A N dopant on an O site in trigonal CaTiTeO$_{6}$ (space group P312, #149) was studied in r2SCAN with HSE06 band edges, where its zero-phonon line energy E$_{ZPL}$ for capture of a hole by the defect with charge -1 equals 2.56 eV, its Franck–Condon shift for hole capture at charge -1 equals 1.17 eV, its average phonon energy ⟨ħω⟩ for hole trapping at a defect of charge -1 equals 63 meV, its S (Huang–Rhys, lower bound) for h⁺ capture at q = -1 equals 18.6, its classical activation energy for non-radiative capture of a hole by the defect with charge -1 equals 0.41 eV and its luminescence peak if a centre of charge -1 captures a hole radiatively equals 1.38 eV. A vanadium dopant on a Ge site in monoclinic Sr$_{2}$GeO$_{4}$ (space group P2$_{1}$/c, #14) was studied in hybrid DFT (HSE06), where its zero-phonon line energy E$_{ZPL}$ for capture of a hole by the defect with charge 0 equals 3.55 eV, its Franck–Condon shift for hole capture at charge 0 equals 1.29 eV, its average phonon energy ⟨ħω⟩ for hole trapping at a defect of charge 0 equals 81 meV, its S (Huang–Rhys, lower bound) for h⁺ capture at q = 0 equals 16.0, its classical activation energy for non-radiative capture of a hole by the defect with charge 0 equals 0.99 eV and its luminescence peak if a centre of charge 0 captures a hole radiatively equals 2.26 eV. S on P's site in AgP15 (space group P-1) (site 2i at 0.37 0.55 0.63) was studied in r2SCAN+rVV10 with HSE06 band edges (remark: further charges may be stable), where its zero-phonon line energy E$_{ZPL}$ for capture of a hole by the defect with charge -1 equals 1.18 eV, its Franck–Condon shift for hole capture at charge -1 equals 0.24 eV, its average phonon energy ⟨ħω⟩ for hole trapping at a defect of charge -1 equals 21 meV, its S (Huang–Rhys, lower bound) for h⁺ capture at q = -1 equals 11.2, its classical activation energy for non-radiative capture of a hole by the defect with charge -1 equals 0.95 eV and its luminescence peak if a centre of charge -1 captures a hole radiatively equals 0.95 eV. A missing Ca atom in clinopyroxene CaZnGe$_{2}$O$_{6}$ was studied in r2SCAN with HSE06 band edges (remark: further charges may be stable), where its zero-phonon line for electron capture in charge state -1 equals 2.98 eV, its reorganization energy for electron capture by the q = -1 defect equals 1.15 eV, its mean phonon energy E$_{ph}$ for capture of an electron by the -1 charge state equals 59 meV, its Huang–Rhys factor S (lower bound, electron capture, q = -1) equals 19.6, its classical activation energy for non-radiative electron capture by a centre of charge -1 equals 0.73 eV and its PL peak position for radiative electron capture by the -1 charge state equals 1.83 eV.